{"compound": "hydroxylated α-Al2O3(0001), with 15.3 bridging OH per nm²", "system": "band of the O-H stretch of weakly hydrogen-bonded OH bonded to two Al (3 modes per cell) at the reacting site before the step O-H* + O-HfCl3* → (O)2HfCl2* + HCl (earlier: HfCl4 binds at O-H and loses Cl as HCl), 1.4 nm² cell", "method": "r²SCAN+rVV10", "remark": "such values missed their lab check in r2SCAN+rVV10", "harmonic wavenumber of the band's lowest mode [cm-1]": 3709, "harmonic wavenumber of the band's highest mode [cm-1]": 3738, "harmonic wavenumber (as seen by a field normal to the surface) [cm-1]": 3727, "harmonic wavenumber (as seen by a field parallel to the surface) [cm-1]": 3721}
{"compound": "hydroxylated monoclinic HfO2(-111), with 2.3 terminal OH and 2.3 bridging OH per nm²", "system": "band of the rock of CH3 bonded to Si (mixed with the antisymmetric Si-C stretch of CH3 bonded to Si; the 2nd highest in wavenumber of 3 such; 2 modes per cell) at the reacting site after the step O-H* + SiMe3(NMe2) → O-SiMe3* + HNMe2, 1.3 nm² cell", "method": "r²SCAN+rVV10", "remark": "such values missed their lab check in r2SCAN+rVV10; the product may have lower forms", "harmonic wavenumber of the band's lowest mode [cm-1]": 745, "harmonic wavenumber of the band's highest mode [cm-1]": 754}
{"compound": "bare buckled-dimer Si(100)-p(2×2) surface", "system": "band of the symmetric C-H stretch of CH3 bonded to N (the lower in wavenumber of 2 such; 3 modes per cell) at the reacting site after the step Hf(NEtMe)4 → Hf(NEtMe)3* + NEtMe*, 1.2 nm² cell", "method": "r²SCAN+rVV10", "remark": "the product may have lower forms", "harmonic wavenumber of the band's lowest mode [cm-1]": 2926, "harmonic wavenumber of the band's highest mode [cm-1]": 2944, "harmonic wavenumber (as seen by a field normal to the surface) [cm-1]": 2944, "harmonic wavenumber (as seen by a field parallel to the surface) [cm-1]": 2936}
{"compound": "α-cristobalite SiO2(101) surface with 4.9 single silanol groups per nm²", "system": "band of the antisymmetric C-H stretch of CH3 bonded to Si (2 modes per cell) at the reacting site after the step O-H* + SiMe2(NMe2)2 → O-SiMe(NMe2)2* + CH4, 1.6 nm² cell", "method": "r²SCAN+rVV10", "remark": "such values missed their lab check in r2SCAN+rVV10; the product may have lower forms", "harmonic wavenumber of the band's lowest mode [cm-1]": 3090, "harmonic wavenumber of the band's highest mode [cm-1]": 3099}
{"compound": "clean β-Si3N4(0001) slab", "system": "band of the antisymmetric deformation of CH3 bonded to C (mixed with the antisymmetric deformation of CH3 bonded to N; scissor of CH2 bonded to C and N; 10 modes per cell) at the reacting site after the step Hf(NEtMe)4 → Hf(NEtMe)3* + NEtMe*, 1.5 nm² cell", "method": "r²SCAN+rVV10", "remark": "such values missed their lab check in r2SCAN+rVV10; the product may have lower forms", "harmonic wavenumber of the band's lowest mode [cm-1]": 1441, "harmonic wavenumber of the band's highest mode [cm-1]": 1496, "harmonic wavenumber (as seen by a field normal to the surface) [cm-1]": 1476, "harmonic wavenumber (as seen by a field parallel to the surface) [cm-1]": 1460}
{"compound": "H-terminated Ge(110) (apart from the reaction site)", "system": "band of the bend of GeH bonded to three Ge (4 modes per cell) at the reacting site after the step PH3(g) → PH2* + H* (at two bonded surface atoms (bare Ge and bare Ge)), 1.4 nm² cell", "method": "r²SCAN+rVV10", "remark": "the product may have lower forms", "harmonic wavenumber of the band's lowest mode [cm-1]": 562, "harmonic wavenumber of the band's highest mode [cm-1]": 576}
{"compound": "saturated AlN(10-10) with one Al–NH2 bond per topmost Al and one N–H bond per topmost N", "system": "band of the symmetric N-H stretch of weakly hydrogen-bonded NH2 bonded to Al (6 modes per cell) at the reacting site before the step N-H* + HfCl4 → N-HfCl3* + HCl, 0.9 nm² cell", "method": "r²SCAN+rVV10", "harmonic wavenumber of the band's lowest mode [cm-1]": 3444, "harmonic wavenumber of the band's highest mode [cm-1]": 3458}
{"compound": "hydroxylated (0001) face of wurtzite-phase ZnO with bridging OH at an areal density of 5.6 nm⁻²", "system": "band of the antisymmetric C-H stretch of CH3 bonded to Si (6 modes per cell) at the reacting site after the step O-H* + SiMe3(NMe2) → O-SiMe3* + HNMe2, 1.1 nm² cell", "method": "r²SCAN+rVV10", "remark": "such values missed their lab check in r2SCAN+rVV10; the slab has an unscreened polarization field; the product may have lower forms", "harmonic wavenumber of the band's lowest mode [cm-1]": 3056, "harmonic wavenumber of the band's highest mode [cm-1]": 3094, "harmonic wavenumber (as seen by a field normal to the surface) [cm-1]": 3084, "harmonic wavenumber (as seen by a field parallel to the surface) [cm-1]": 3078}
{"compound": "hydroxylated monoclinic ZrO2(-111) (bridging OH density 4.5 nm⁻²)", "system": "band of the umbrella of CH3 bonded to Si (3 modes per cell) at the reacting site after the step O-H* + SiMe3(NMe2) → O-SiMe3* + HNMe2, 1.3 nm² cell", "method": "r²SCAN+rVV10", "remark": "such values missed their lab check in r2SCAN+rVV10; the product may have lower forms", "harmonic wavenumber of the band's lowest mode [cm-1]": 1262, "harmonic wavenumber of the band's highest mode [cm-1]": 1276, "harmonic wavenumber (as seen by a field normal to the surface) [cm-1]": 1274, "harmonic wavenumber (as seen by a field parallel to the surface) [cm-1]": 1265}
{"compound": "hydrogen-terminated diamond (111) surface with one H on each surface C", "system": "band of the umbrella of CH3 bonded to Si (mixed with the bend of CH bonded to three C; 2 modes per cell) at the reacting site after the step C-H* + SiMe3(NMe2) → C-SiMe3* + HNMe2, 0.9 nm² cell", "method": "r²SCAN+rVV10", "remark": "the product may have lower forms", "harmonic wavenumber of the band's lowest mode [cm-1]": 1261, "harmonic wavenumber of the band's highest mode [cm-1]": 1285, "harmonic wavenumber (as seen by a field normal to the surface) [cm-1]": 1285, "harmonic wavenumber (as seen by a field parallel to the surface) [cm-1]": 1261}
{"compound": "4H-SiC(0001):H (1 H per top Si)", "system": "band of the Si-H stretch of SiH bonded to three C (5 modes per cell) at the reacting site before the step Si-H* + MoO2Cl2 → Si-MoO2Cl* + HCl, 1.0 nm² cell", "method": "r²SCAN+rVV10", "harmonic wavenumber of the band's lowest mode [cm-1]": 2174, "harmonic wavenumber of the band's highest mode [cm-1]": 2189}
{"compound": "hydroxylated β-Ga2O3(010) surface with 5.8 terminal and 5.8 bridging OH groups per nm²", "system": "band of the bend of OH bonded to two Ga (mixed with the bend of OH bonded to Ga; the 5th highest in wavenumber of 6 such; 5 modes per cell), 1.4 nm² cell", "method": "r²SCAN+rVV10", "remark": "such values missed their lab check in r2SCAN+rVV10; noisy force constants", "harmonic wavenumber of the band's lowest mode [cm-1]": 821, "harmonic wavenumber of the band's highest mode [cm-1]": 871, "harmonic wavenumber (as seen by a field normal to the surface) [cm-1]": 836, "harmonic wavenumber (as seen by a field parallel to the surface) [cm-1]": 848}
{"compound": "hydroxylated tetragonal SrTiO3(001), SrO-ended, with 3.3 OH that bridge two Sr and 3.3 lattice OH per nm²", "system": "band of the bend of OH bonded to two Sr and Ti (the lower in wavenumber of 2 such; 4 modes per cell), 1.2 nm² cell", "method": "r²SCAN+rVV10", "remark": "such values missed their lab check in r2SCAN+rVV10; the real surface's full reconstruction is left out", "harmonic wavenumber of the band's lowest mode [cm-1]": 1063, "harmonic wavenumber of the band's highest mode [cm-1]": 1081}
{"compound": "clean Ru(0001)", "system": "band of the up-and-down vibration of H bonded to three Ru (2 modes per cell) at the reacting site after the step H2 → H* + H* (H2 dissociates at a bond to H), 1.0 nm² cell", "method": "r²SCAN+rVV10", "remark": "such values missed their lab check in r2SCAN+rVV10; the product may have lower forms", "harmonic wavenumber of the band's lowest mode [cm-1]": 1117, "harmonic wavenumber of the band's highest mode [cm-1]": 1124}